DFT results

formula; symmetry; theory; excess enthalpy over a mechanical mixture of Cm MgPb3S3Se and Cm MgPb3Te3Se [meV/atom]
MgPb3Te2SSe; P1, triclinic; MACE-MPA-0 (machine-learned potential); 17.93